4H-zinc(II) sulfide, uniaxially strained by -1% along [0001] / DD-r²SCANH (remark: doubtful: the result may owe much to the strain of another method's geometry) / calculated energy band gap 3.8 eV [experiment: unstrained ZnS (4H, P63mc): band gap = 3.85 eV]